At the r2SCAN+rVV10 level, hexagonal WS$_2$(0001)/tetragonal Cu$_2$CdSiTe$_4$(103) shows a work of separation of 0.25 J/m², a shortest distance across of 2.31 Å and an interface dipole of -0.29 eV.
At the r2SCAN+rVV10 with HSE06 band edges level, the rock-salt NiO(100)/monoclinic SrBiO$_3$(010) heterojunction shows a valence offset (film less substrate) of -0.93 eV and a conduction offset (film less substrate) of 2.61 eV.
At the r2SCAN+rVV10 with HSE06 band edges level, Fd-3m Si(110) on C2/m Zn2V2O7(021) shows a valence offset (film less substrate) of 2.45 eV and a conduction offset (film less substrate) of 0.11 eV.
At the r2SCAN with HSE06 band edges level, a film of Al$_3$Sb on a-HfSiO$_4$ (remark: a learned potential made the glass; doubtful) shows a hole barrier of 4.934 eV.
At the dielectric-dependent PBE0 level, amorphous Si0.9Zr0.1O2 on monolayer WS2 (remark: a learned potential made the glass; this method failed its lab check) shows a computed insulator gap of 9.390 eV.
At the r2SCAN+rVV10 level, I-42d CdSnP2(110) on F-43m ZnSe(110) shows a work of separation of 1.30 J/m², a shortest distance across of 2.30 Å and an interface dipole of -0.09 eV.
According to r2SCAN+rVV10 with HSE06 band edges, a TiNBr/MoS$_2$ heterobilayer has an electron barrier from the lower sheet into the upper of -1.206 eV.
At the r2SCAN+rVV10 level, InGaZnO₄ (112̄0) (R3m)/LiCoO₂ (0001) (R3̄m) shows a work of separation of 1.37 J/m², a shortest distance across of 1.81 Å and an interface dipole of 2.09 eV.